Simulation summary

At the r²SCAN with HSE06 band edges level, Nd on the In site in CrVO4-type indium phosphate shows a unpaired electrons outside 4f shells (charge +1) of 1 and a unpaired electrons outside 4f shells (charge 0) of 0.00.